According to r2SCAN+rVV10, CsI2Cl5(101) [P-1] has a surface energy of 0.2 J/m2. According to r2SCAN+rVV10, Nd3Bi2O2(105) [I4/mmm] has a surface energy of 0.8 J/m2. At the r²SCAN level, LaPtTaO6(10-11) [P312] shows a surface energy of 1.1 J/m2. According to r²SCAN, the (310) surface of stishovite (SiO2) has a surface energy of 1.7 J/m2. In the lab, SiO2 (phase not stated) shows a mean surface energy of 0.307 J/m² (silica). According to r²SCAN, the (11-22) surface of 4H-Ge [P63/mmc] (remark: may be polar) has a surface energy of 1.2 J/m2. Measurements on Ge (Fd-3m) find a surface energy of 1.06 J/m² ({111} implied). At the r2SCAN+rVV10 level, BaAg2S2(012) [Pnma] shows a surface energy of 0.7 J/m2. According to r2SCAN+rVV10, the (10-13) surface of BaPo [P63/mmc] has a surface energy of 0.5 J/m2. According to r²SCAN, BaAl4Se7(10-1) [Pc] has a surface energy of 0.4 J/m2.